{"compound": "KZn4P3", "space_group": "R-3m, No. 166", "system": "interstitial phosphorus (P_i)", "method": "DD-RSH-CAM", "remark": "further charges may be stable", "acceptor level (0/-) above Ev [eV]": 0.01, "acceptor level (0/-) below Ec [eV]": 1.40}
{"compound": "monoclinic hafnium(IV) oxide", "space_group": "P21/c, No. 14", "system": "calcium–calcium defect pair (CaHf–CaHf)", "method": "r2SCAN meta-GGA", "remark": "the host may rearrange around Ca_Hf–Ca_Hf(-1); the host may rearrange around Ca_Hf–Ca_Hf(-2)", "double acceptor level (-/2-) above Ev [eV]": 0.42}
{"compound": "4H-carborundum", "space_group": "P63mc, No. 186", "system": "sulfur–carbon defect pair (SC–CSi)", "method": "r2SCAN meta-GGA", "remark": "C_Si–S_C can rearrange into a lower defect", "donor level (+/0) above Ev [eV]": 1.98}
{"compound": "diamond cubic Si", "space_group": "Fd-3m", "system": "Ga on Si's site next to interstitial Mn", "method": "HSE06 hybrid DFT", "donor level (+/0) above Ev [eV]": 0.89, "donor level (+/0) below Ec [eV]": 0.25}
{"compound": "ordered SrSe0.25S0.75", "space_group": "C2/m, No. 12", "system": "vacant sulfur site (VS), Wyckoff position 2d (0, 0.5, 0.5)", "method": "r2SCAN+rVV10 with HSE06 band edges", "remark": "further charges may be stable", "double donor level (2+/+) above Ev [eV]": 1.53, "double donor level (2+/+) below Ec [eV]": 1.75, "donor level (+/0) above Ev [eV]": 2.77, "donor level (+/0) below Ec [eV]": 0.50}
{"compound": "4H-aluminium nitride", "system": "antisite aluminum on the nitrogen sublattice (AlN), 2a (0, 0, 0.31)", "method": "HSE06 hybrid DFT", "remark": "further charges may be stable", "transition level (4+/3+) above Ev [eV]": 2.24, "transition level (4+/3+) below Ec [eV]": 3.07, "triple donor level (3+/2+) above Ev [eV]": 2.82, "triple donor level (3+/2+) below Ec [eV]": 2.48, "double donor level (2+/+) above Ev [eV]": 3.13, "double donor level (2+/+) below Ec [eV]": 2.17}
{"compound": "HfSiO4", "space_group": "I41/amd", "system": "La on Hf's site next to interstitial H", "method": "PBE0", "double donor level (2+/+) above Ev [eV]": 0.58, "donor level (+/0) above Ev [eV]": 0.65, "transition level (0/2-) above Ev [eV]": 5.43}
{"compound": "C20H14O2", "space_group": "P-1, No. 2", "system": "vacant oxygen site (VO)", "method": "HSE06 hybrid DFT", "donor level (+/0) above Ev [eV]": 1.29, "donor level (+/0) below Ec [eV]": 2.29}
{"compound": "MgGa4O7", "space_group": "C2/c", "system": "Ga on Mg's site", "method": "HSE06 hybrid DFT", "donor level (+/0) above Ev [eV]": 4.47, "donor level (+/0) below Ec [eV]": 0.04}
{"compound": "Zn3SeS2", "space_group": "Cc, No. 9", "system": "antisite selenium on the zinc sublattice (SeZn), 4a (0.02, 0.41, 0.01)", "method": "r2SCAN with HSE06 band edges", "double acceptor level (-/2-) above Ev [eV]": 2.29, "double acceptor level (-/2-) below Ec [eV]": 0.69}
{"compound": "monoclinic ZrO2", "space_group": "P21/c", "system": "vacancy of O next to a vacancy of Zr", "method": "r2SCAN meta-GGA", "triple acceptor level (2-/3-) above Ev [eV]": 4.13}
{"compound": "Sr6ZrO8", "space_group": "Fm-3m, No. 225", "system": "nitrogen-on-oxygen substitution (NO), Wyckoff 24e, x = 0.21, y = 0, z = 0", "method": "r2SCAN with HSE06 band edges", "remark": "further charges may be stable", "transition level (3+/+) above Ev [eV]": 1.16, "transition level (3+/+) below Ec [eV]": 4.14, "donor level (+/0) above Ev [eV]": 1.51, "donor level (+/0) below Ec [eV]": 3.79, "acceptor level (0/-) above Ev [eV]": 2.43, "acceptor level (0/-) below Ec [eV]": 2.87}